Calculated properties

When NbTaO5 (space group Amm2) is calculated with SevenNet-l3i5 (machine-learned potential), the volume is 14.3 Å³ per atom.
We ran GGA-PBE on MgCdS2 (space group P3m1) (+4.5% uniaxial strain along [11-20]) and found that its volume is 24.7 Å³ per atom.